Computed values

Al6PAs2Sb3 [Cm] / MACE-MPA-0 (machine-learned potential) / cell volume per atom: 25.7 A^3/atom
LiSr4Bi3O12 [Im-3m] / DFT (PBEsol) / cell volume per atom: 14.5 A^3/atom
Sc5PdGa4 [P4/mmm] / PET-OMAD-S (machine-learned potential) / cell volume per atom: 18.0 A^3/atom
NbW5Ga2 [P-4m2] / SevenNet-l3i5 (machine-learned potential) / cell volume per atom: 16.1 A^3/atom
PtAu2 [P-3m1] / DFT (PBEsol) / cell volume per atom: 16.2 A^3/atom
AgAuCuSn [P2_1/m] / PET-OMAD-S (machine-learned potential) / cell volume per atom: 17.0 A^3/atom
Nb4VGa3 [I4/mcm] / SevenNet-0 (machine-learned potential) / cell volume per atom: 16.6 A^3/atom
FeRh4Si2 [R-3m] / DFT (PBEsol) / cell volume per atom: 13.5 A^3/atom
TiAu2Al [Fm-3m] / EAM (force field) / cell volume per atom: 17.9 A^3/atom
AgHg3BiO6 [R-3c] / SCAN+rVV10 / cell volume per atom: 15.8 A^3/atom
TiFeIrGa [F-43m] / r2SCAN meta-GGA / cell volume per atom: 13.2 A^3/atom
LaNiGe2 [Pnma] / r2SCAN meta-GGA / cell volume per atom: 19.6 A^3/atom
Hf2WPt [Cmmm] / HSEsol / cell volume per atom: 17.7 A^3/atom
Cd2BiSbO6 [R3] / TM / cell volume per atom: 13.7 A^3/atom
HfTi2Se6 [P-31c] / r²SCAN+D3(BJ) / cell volume per atom: 22.9 A^3/atom
BaTaIr [P4/nmm] / DFT (PBEsol) / cell volume per atom: 25.9 A^3/atom
MgCd3S4 [P-43m] / PBEsol+D3(BJ) / cell volume per atom: 23.9 A^3/atom
In2Ga4TeS3Se2 [Cm] / r²SCAN+D3(BJ) / cell volume per atom: 25.7 A^3/atom
La2CoSi2 [C2/m] / DFT (PBEsol) / cell volume per atom: 21.4 A^3/atom
Mg3LaY2Zn6In3 [C2] / MACE-MPA-0 (machine-learned potential) / cell volume per atom: 21.9 A^3/atom
Mo4IrPt2Ni [Amm2] / PET-OMat-S (machine-learned potential) / cell volume per atom: 14.8 A^3/atom
TiIr2 [Pnma] / HSE06 hybrid DFT / cell volume per atom: 14.4 A^3/atom
Cd3HgSe4 [Cm] / r2SCAN meta-GGA / cell volume per atom: 29.0 A^3/atom
ScHf4N4 [I4/m] / DFT (PBEsol) / cell volume per atom: 12.7 A^3/atom
Mg2Pb3Se3S2 [Imm2] / PET-OMat-S (machine-learned potential) / cell volume per atom: 25.5 A^3/atom
Mg4Pt3 [R-3m] / DFT (PBEsol) / cell volume per atom: 17.3 A^3/atom
Ba4In2Te5Se3 [P1] / PET-OMAD-S (machine-learned potential) / cell volume per atom: 34.3 A^3/atom
HgZn4S2Te3 [R3m] / r²SCAN+rVV10 / cell volume per atom: 25.7 A^3/atom
CaFeCoC2 [I-4m2] / r2SCAN meta-GGA / cell volume per atom: 11.5 A^3/atom
MnAl2 [Fddd] / PET-OMat-S (machine-learned potential) / cell volume per atom: 13.6 A^3/atom
Y2IrNiAl [Imm2] / r2SCAN meta-GGA / cell volume per atom: 19.4 A^3/atom
La2CoIr3 [R-3m] / r²SCAN+rVV10 / cell volume per atom: 18.0 A^3/atom